RPBE//r²SCAN+rVV10 gives the reaction AlHMe2 → AlMe2* + H* (AlHMe2 = hydridodimethylaluminium) on pristine Cu(111) (A = 0.88 nm² per cell) (remark: not checked against measurements) an energy of the adsorbed products relative to the separated reactants of -0.70 eV.
PBEsol + Boltzmann transport with a constant mean free path predicts that orthorhombic RhZrGe [Pnma] (r²SCAN geometry, b < a < c setting) (remark: the same calculation in r2SCAN missed its lab check) has a 295 K Hall concentration (unsigned, from the mean Hall coefficient) of 6.78 ×10²² cm⁻³ and a ratio of Hall mobility to mean free path (in nm) at 295 K of 0.547 cm²/Vs.
ωB97M-V/SMD//B3LYP-D4 predicts that aqueous-phase scission of the tin–oxygen bond in Sn(OH)₃-OSn(OH)₃ (a molecular model for SnO₂) by HF (no further explicit waters, etchant at 1 mol/L, a path on which the metal first binds the new group) (remark: this method missed its lab check; includes the metal's uptake of water; the metal may hold too few waters; forms with a further bridge, which can be much lower, were left out) has a ΔE_elec of the product complex vs. separated reactants of -57.2 kJ/mol.
scalar-relativistic MP2 gives an isolated pair of neutral Be and W atoms (lowest electronic state found, relative to the separate atoms) (remark: not checked against measurements) a pair potential V(r) at r = 0.15 Å of 8734.5 eV, a pair potential V(r) at r = 0.2 Å of 4810.8 eV, a pair potential V(r) at r = 0.25 Å of 2917.9 eV, a pair potential V(r) at r = 0.3 Å of 1903.0 eV, a pair potential V(r) at r = 0.35 Å of 1296.6 eV and a pair potential V(r) at r = 0.4 Å of 905.8 eV.
r²SCAN-D4/SMD//B3LYP-D4 with no outer waters gives the ligand exchange [TaO(OH)₃(H₂O)₂] + C₂H₆O₂ → [Ta(C₂H₄O₂)(OH)₃(H₂O)] + 2 H₂O in water (ligand, in any protonation state: ethylene glycol) (remark: not checked against measurements, and ωB97M-V/SMD's mean absolute error on binding constants is 8.1 log units) a log10 equilibrium constant (25 °C) of 5.5.
r²SCAN+rVV10 predicts that wurtzite Al₀.₆₇Sc₀.₃₃N containing 16.7 at.% boron relative to total cations (film orientation (0001), +2% biaxial strain, Al₂₄Sc₁₆B₈N₄₈ simulation cell, one quasi-random structure) has a mean Al charge state from Bader partitioning, positive for electron loss of 2.49 e, a mean Sc charge state from Bader partitioning, positive for electron loss of 1.90 e, a mean B charge state from Bader partitioning, positive for electron loss of 2.25 e and a mean N charge state from Bader partitioning, positive for electron loss of -2.25 e.
r²SCAN+rVV10 gives a freestanding (010)-oriented ZrO₂ thin film 6 cation layers thick, cut from the ferroelectric orthorhombic Pca2_1 phase (c as the polar axis, biaxial strain of +1.5%, no adsorbates) (remark: not checked against measurements; it may have no barrier to the lower form; only metastable) a ⟨d_bond⟩ in cation layer 1 from the surface (both faces averaged) of 2.088 Å, a ⟨d_bond⟩ in cation layer 2 from the surface (both faces averaged) of 2.157 Å and a ⟨d_bond⟩ in cation layer 3 from the surface (both faces averaged) of 2.164 Å.
HSE06-D3(BJ)//r²SCAN+rVV10 gives the reaction Cl* + H* → HCl(g) (recombinative desorption) at neighbouring atoms of two dimers in one row (Si-Cl and Si-H) on otherwise clean Si(001)-2×1 with one P atom occupying the closest equivalent top site that is not bonded to the site (A = 2.36 nm² per surface cell) (remark: r2SCAN+rVV10 missed its lab check on barriers; a lower path may exist; no saddle was found) an E_a of 2.74 eV.
r²SCAN+rVV10 gives a short-circuited capacitor of tetragonal P4mm BaTiO₃(001) with TiN(001) electrodes (16 cation planes thick, ending in TiO2 below and BaO above, rock-salt TiN strained to fit the film, abrupt single-domain model, polarized away from the top interface, at the interface that the polarization points toward) (remark: not checked against measurements; the electrode is strained by up to 6.1%) an interfacial O–Ti contact density (O in the film, Ti in the electrode) of 12.7 per nm², a minimum O(film)–Ti(electrode) interatomic distance d_min of 2.00 Å, an average O(film)–Ti(electrode) bond length of 2.02 Å, an interfacial Ti–N contact density (Ti in the film, N in the electrode) of 6.4 per nm², a minimum Ti(film)–N(electrode) interatomic distance d_min of 2.08 Å and an average Ti(film)–N(electrode) bond length of 2.08 Å.
r2SCAN meta-GGA predicts that an O atom (bonded to 4 Zn; 3.56 Å from the defect) at an O vacancy (charge +2; the missing O was bonded to 1 Ga and 3 Zn; nearest metals Zn at 2.1 Å, Ga at 2.3 Å, Zn at 2.5 Å, Zn at 2.6 Å and Zn at 3.1 Å) in amorphous oxide with a metal composition of In:Ga:Zn = 1:3:6 (remark: not checked against measurements; a learned potential made the glass; includes a lasting rearrangement of the glass; without the cell's charged background, about 0.2 eV higher per unit of positive charge; with the core hole its sign may differ) has an initial-state O 1s core-level binding energy shift relative to the O average in the defect-free film of -0.12 eV and an initial-state O 1s core-level shift (CLS) from the same atom's binding energy in the pristine structure of -0.23 eV.
DFT-LDA gives scandium-doped AlN, rocksalt phase, doping level 20.8% of cation sites (fully relaxed Al₃₈Sc₁₀N₄₈ supercell, one special quasi-random structure) (remark: the same calculation in HSE06 missed its lab check) a calculated band gap E_g (counting any defect levels) of 1.8 eV.
r²SCAN+rVV10 gives an unsaturated bond on a Ga atom bonded to three N atoms, close to the interface of HfO₂ on GaN(0001) (0.7 Å into the GaN from interface 1, the Ga face, (0001), of GaN against HfO2, total charge 0, reaction: Ga• + H2 → Ga-H + H) (remark: one path at one site in one model; the released atom ends up bonded, not free; not checked against measurements) a relative energy of the initial state (zero: separated neutral dangling bond and H₂ gas molecule) of 0.10 eV and a reaction energy for infinitely separated reactants and products of 1.09 eV.
HSE06 hybrid DFT gives Alᵢ in MgO (each chemical potential set to the energy per atom of the pure element) (remark: a lower state may be missing; not checked against measurements) a defect formation energy E^f for a mid-gap Fermi level of 5.85 eV, an equilibrium charge state for a mid-gap Fermi level of 3 e, a charge-state +3 formation energy (E_F at the VB maximum) of -3.96 eV, a charge-state +2 formation energy (E_F at the VB maximum) of 0.50 eV and a charge-state +1 formation energy (E_F at the VB maximum) of 5.14 eV.
a mean-field microkinetic model on optB88-vdW//rev-vdW-DF2 (worse than guessing on published processes) gives thermal ALD of CoAl on Al/Co-terminated CoAl(110) from CoH(PF3)4, then Al(CH3CH(CH2)CH3)3 (doses: 10 Pa for 2 s then 100 Pa for 10 s, with 5 s purges) (remark: this model missed its lab check; growth from the precursor alone may be false; no growth of CoAl, with solid C favoured; that may be false, as this functional puts deposition too far uphill; not yet steady) a net growth per cycle (GPC) of Al at 400 °C of 0.0085 atoms/nm² and a net growth per cycle (GPC) of Co at 400 °C of 0.00 atoms/nm².
rev-vdW-DF2 gives AlMe3 adsorbed on bare Ni(100) (coverage 1.04 per nm², intact) (remark: the same calculation in r2SCAN+rVV10 missed its lab check; counts from the monomer, though the vapour can be largely dimers; at best metastable, as a reacted form is lower in r2SCAN+rVV10) a ΔE_ads (negative means binding) of -1.75 eV.
rev-vdW-DF2 predicts that the band of the C-C stretch of CH bonded to two C (the higher in wavenumber of 2 such; one mode per cell) at the reacting site after the step O-H* + Hf(MeCp)2Me(OMe) → O-Hf(MeCp)2(OMe)* + CH4 on surface-hydroxylated α-Al₂O₃(0001) with bridge-bonded OH at an areal density of 15.3 nm⁻² (in-plane cell area of 1.4 nm²) (remark: the product may have lower forms) has an average bond length for the stretching mode of 1.389 Å.